* zinc blende GaN with Zn on 33.3% of the cation sites and Nb on 16.7% of the cation sites, stress-free, one quasi-random Ga24Zn16Nb8N48 cell: r²SCAN+rVV10 unit-cell volume per cation site 23.98 Å^3
* polar orthorhombic ZrO2 (space group Pca2_1) with 6.25% of the cations replaced by Al and 3.12% of the anions replaced by F, all stresses relaxed to zero, one SQS model Zr30Al2O62F2, homogeneous (not domain-wall) switching with polar and spacer layers swapped: r²SCAN+rVV10 cell volume per cation at the saddle point 33.92 Å^3, calculated VBM–CBM gap (at the transition state) 4.58 eV
* polar orthorhombic (Pca21) Hf0.5Zr0.5O2 with Ce on 6.25% of the cation sites, stress-free, one quasi-random Hf15Zr15Ce2O64 cell, uniform polarization reversal with oxygen crossing the cation planes, through Pbcm: r²SCAN+rVV10 cell volume per cation at the saddle point 33.17 Å^3, calculated VBM–CBM gap (at the transition state) 2.41 eV
* layered hexagonal (held flat) AlN with Sc on 41.7% of the cation sites, stress-free, one quasi-random Al28Sc20N48 cell: r²SCAN+rVV10 unit-cell volume per cation site 22.41 Å^3, c/a axial ratio 1.244
* wurtzite AlN co-doped with Mg on 2.08% of cation sites and O on 2.08% of anion sites, no applied stress, one quasirandom Al47MgN47O supercell, lowest-energy route found for polarity inversion of 48 f.u., path unconstrained: r²SCAN+rVV10 cell volume per cation at the saddle point 21.21 Å^3, c/a ratio at the saddle point 1.617, calculated VBM–CBM gap (at the transition state) 4.11 eV
* orthorhombic Pca2₁ ZrO2 with Ce on 12.5% of cation sites, the dopants ordered in consecutive neighbouring cation planes perpendicular to the polar phase's a axis, σ = 0, Zr28Ce4O64 supercell: r²SCAN+rVV10 unit-cell volume per cation site 34.83 Å^3, average polar anion displacement relative to the fluorite structure 0.280 Å
* P42/nmc-phase HfO2 with 6.25% Al and 3.12% Ce cation substitution, compensated by vacancies on 1.56% of the O sites, fully relaxed Hf29Al2CeO63 supercell, one special quasi-random structure: r²SCAN+rVV10 (remark: the tetragonal cell is distorted, and is tetragonal only on average) unit-cell volume per cation site 33.23 Å^3
* rock salt AlN with Zn on 25% of the cation sites and Si on 25% of the cation sites, stress-free, one quasi-random Al24Zn12Si12N48 cell: r²SCAN+rVV10 unit-cell volume per cation site 16.86 Å^3